Simulation summary

Within HSE06, Ba3SrHf2Se8 [Pm] (remark: doubtful: the cell and its end members may not have kept one structure) is found to have an energy of mixing from Ba2HfSe4 and Sr2HfSe4 in the P21/m structure of -0.392 meV/atom.